Calculated properties

Nb at the Hf position in MnHfF₆ (Fm3̄m, #225) (1-in-4 replacement) was studied in DFT (r2SCAN), where its cell parameter a equals 8.196 Å, its average bond length at the dopant site (6 nearest neighbors) equals 1.987 Å and its change in cell volume per atom equals -0.471 %.
Mg₃Pb₄S₇ (R3̄m, #166) was studied in DFT (r2SCAN), where its cell parameter a equals 3.961 Å and its cell length c equals 70.08 Å.
Within DFT (r2SCAN), P substituting for B in Co2B (I4/mcm) (1 in 8) is found to have a cell parameter a of 4.961 Å, a cell length c of 4.311 Å, an average bond length at the dopant site (10 nearest neighbors) of 2.203 Å and a change in cell volume per atom of 2.851 %.
Si substituting for P (site 1 of 2) in Ba3In2P4 (C2/c) (1 in 16) was studied in hybrid DFT (HSE06), where its cell parameter a equals 14.09 Å, its cell parameter along the b axis equals 10.91 Å, its cell length c equals 7.121 Å, its average bond length at the dopant site (2 nearest neighbors) equals 2.667 Å and its change in cell volume per atom equals 0.684 %.
Within DFT (r2SCAN), a substitutional Co dopant in rhombohedral Bi (1-in-32 replacement) is found to have a cell parameter a of 4.473 Å, a cell length c of 12.24 Å, an average bond length at the dopant site (6 nearest neighbors) of 2.849 Å and a change in cell volume per atom of -3.895 %.
O at the P position in Ti₄N₂PSb (P6̄m2, #187) (1-in-4 replacement) was studied in DFT (r2SCAN), where its cell parameter a equals 3.192 Å, its cell length c equals 11.93 Å, its average bond length at the dopant site (6 nearest neighbors) equals 2.473 Å and its change in cell volume per atom equals -1.186 %.
RuNi₄ (I4/m, #87) was studied in DFT (r2SCAN), where its cell parameter a equals 5.608 Å, its cell length c equals 3.510 Å, its crystal density equals 10.10 g/cm^3, its mean distance to the closest neighbouring atom equals 2.483 Å and its minimum interatomic distance equals 2.480 Å.
A (100)-oriented slab of SrMgAg₅ (slab thickness of about 7 Å) was studied in DFT (PBEsol), where its cell parameter a equals 5.421 Å, its cell parameter along the b axis equals 7.183 Å, its mean distance to the closest neighbouring atom equals 2.798 Å and its thickness d from the bottommost to the topmost atom equals 6.125 Å.